DFT results

Task: estimate the optB88-vdW//r²SCAN+rVV10 result for the reaction O-H* + Hf(NMe2)4 → O-Hf(NMe2)3* + HNMe2 (Hf(NMe2)4 = tetrakis(dimethylamido)hafnium) at a full inhibitor layer of phenylphosphonic acid (bound by PhPO3H2 + OH* → PC6H5O3* + H* + H2O; 3.3 per nm²), less one molecule per cell, on amorphous HfO2 with 6.7 OH per nm² (1.19 nm² cell) (remark: not checked against measurements; one patch of a glass that a learned potential made).
Answer: transition-state energy (relative to the separated reactants) -0.69 eV, activation barrier (from the adsorbed state) 0.62 eV, shift of the transition-state energy by the inhibitor (inhibited less uninhibited surface, each at its best site) 1.32 eV, reaction energy (from the separated reactants to the adsorbed products) -1.58 eV and reaction energy (from the separated reactants to the separated products) -2.54 eV

Q: What does transition-state theory on optB88-vdW//r²SCAN+rVV10 give for the reaction C4H12NSi* → CH3* + C3H9NSi* at a full inhibitor layer of bis(dimethylamino)dimethylsilane (bound by SiMe2(NMe2)2 → SiC4H12N* + C2H6N*; 1.3 per nm²) on clean TiSi2(001) with the C54 structure (simulation cell cross-section 1.57 nm²) (remark: r2SCAN+rVV10 missed its lab check on layers' densities and losses; the slab has a lower form; with estimated vibrations)?
A: The Arrhenius activation energy of the forward reaction (250 °C) is 1.03 eV, the log10 of the rate constant of the forward reaction in s⁻¹ (250 °C) is 2.9 and the log10 of the forward rate per site in s⁻¹, ignoring the reverse reaction (250 °C) is 2.9.

Task: estimate the transition-state theory on r²SCAN+rVV10 result for tricarbonyl(trimethylenemethane)ruthenium adsorbed on a full inhibitor layer of thiophene (bound by thiophene → C4H3S* + ½ H2; 4.7 per nm²), less one molecule per cell, on Cu (111), bare (simulation cell cross-section 1.48 nm²) (remark: not checked against measurements; the inhibitors move aside, over an unknown barrier; with estimated vibrations).
Answer: log10 of the rate constant of molecular desorption in s⁻¹ (150 °C) 12.3

Q: What does transition-state theory on r²SCAN+rVV10 give for the reaction F* + HfCl4 → Cl* + HfFCl3 at a full inhibitor layer of (dimethylamino)trimethylsilane (bound by SiMe3(NMe2) → SiMe3(NMe2)*; 0.9 per nm²) on amorphous Al2O3 with 7.2 F per nm² (1.11 nm² cell, gas at 10 Pa) (remark: not checked against measurements; one patch of a glass that a learned potential made; the slab has a lower form; with estimated vibrations)?
A: The Arrhenius activation energy of desorption of the gaseous product (250 °C) is 1.32 eV, the log10 of the prefactor of desorption of the gaseous product in s⁻¹ (250 °C) is 17.7 and the log10 of the rate constant of desorption of the gaseous product in s⁻¹ (250 °C) is 5.0.